{"formula": "BaRuO4F", "sg": "P-1, no. 2", "xc": "r²SCAN", "conduction-band effective mass at 4° from the a axis [m₀]": 4.7, "conduction-band effective mass at 7° to the b direction [m₀]": 8.4, "electron mass 7° off the ab-plane normal [m₀]": 8.8}